First-principles data

| Formula | Space group | System | Method | Remark | Result |
|---|---|---|---|---|---|
| CuI | P3m1 | free-standing 2D crystal, 2 layers thick | r2SCAN+D3(BJ) | - | hole mass (harmonic mean over directions) 0.564 m_e |
| Pt3S2Se4 | C2/m | - | PBE+D3(BJ) | - | volume 19.0 Å³ per atom |
| TaMoS3Se | P3m1 | neutral Mo-on-Se antisite, 24-atom cell, from the pure elements | rev-vdW-DF2 | - | formation energy 3.99 eV |
| ordered In0.5Ga0.5Se | R3m | free-standing 2D crystal, 2 layers thick | PBE+D3 | doubtful | ionization potential 5.40 eV |